First-principles data

Calculations on the KxAg1−xTaO3 (x = 0.5)/La0.5Bi0.5Ga0.75Sc0.25O3 heterojunction, pseudomorphic on AgNbO3(001) with a dielectric-dependent hybrid+SOC yield a valence band offset of K0.5Ag0.5TaO3 with respect to La0.5Bi0.5Ga0.75Sc0.25O3 of -0.513 eV, a calculated band gap of K0.5Ag0.5TaO3 of 3.59 eV and a calculated band gap of La0.5Bi0.5Ga0.75Sc0.25O3 of 3.96 eV.
With r²SCAN+rVV10, we obtain for a film of MoTe2(001) (P2_1/m) on HfH2(101) (I4/mmm) a work of separation W_sep of 0.888 J m⁻², a minimum distance across the interface d_min of 2.50 Å and a ΔΦ (MoTe2 relative to HfH2) of 0.972 eV.
With r²SCAN+rVV10, we obtain for a film of RbAu(110) (Pm-3m) on InSe(0001) (P6_3/mmc) a work of separation W_sep of 0.300 J m⁻², a minimum distance across the interface d_min of 3.13 Å and an interface dipole of -0.817 eV.
Calculations on a film of Ta2C(01-11) (P-3m1) on La2O3(110) (Ia-3) with r²SCAN+rVV10 (remark: this method failed a lab check: work of separation) yield a work of separation W_sep of 1.59 J m⁻².
With r²SCAN+rVV10, we obtain for a film of Pd(100) (Fm-3m) on Lu2SiO5(11-1) (C2/c) (remark: this method failed a lab check: work of separation) a work of separation W_sep of 1.29 J m⁻².
Calculations on a film of AlP(110) (F-43m) on GeSb2Te4(0001) (R-3m) with r²SCAN+rVV10 yield a work of separation W_sep of 0.300 J m⁻², a minimum distance across the interface d_min of 3.02 Å and an interface dipole of 0.670 eV.
With r²SCAN+rVV10 with HSE06 band edges, we obtain for W(110) (Pm-3n) deposited on InGaSb2(112) (P-4m2) [zincblende (110)] (remark: this method failed a lab check: a barrier's change between two metals on one substrate) a Schottky barrier height for electrons of 0.0972 eV and a Schottky barrier height for holes of 0.0153 eV.
With HSE06+SOC, we obtain for InP/InAs on InP(001) a conduction band offset of InAs with respect to InP of -0.485 eV, a valence band offset of InP with respect to InAs of -0.581 eV, a calculated band gap of InP of 1.38 eV and a calculated band gap of InAs of 0.319 eV. When the interface of InP with InAs is measured, the conduction band offset is 0.5 eV (InP's edge is the higher).
With r²SCAN+rVV10, we obtain for a film of YGa2(10-11) (P6/mmm) on MgAs4(100) (P4_12_12), coincidence cell 2 (remark: this method failed a lab check: work of separation) a work of separation W_sep of 1.04 J m⁻².
With r²SCAN+rVV10, we obtain for Cmc21 SrBi2Ta2O9(100) on C2/m As2Te3(001) a work of separation W_sep of 0.384 J m⁻², a minimum distance across the interface d_min of 1.85 Å and an interface dipole of 0.241 eV.
Calculations on Cmcm ZrSi2(010) on P-4m2 AlInAs2(001) [zincblende (100)] with r²SCAN+rVV10 (remark: this method failed a lab check: work of separation) yield a work of separation W_sep of 1.98 J m⁻².
With r²SCAN+rVV10 with HSE06 band edges, we obtain for TiN(100) (Fm-3m) deposited on Cu2GeS3(010) (Cc) (remark: this method failed a lab check: a barrier's change between two metals on one substrate) a Schottky barrier height for electrons of 0.603 eV and a Schottky barrier height for holes of 0.627 eV.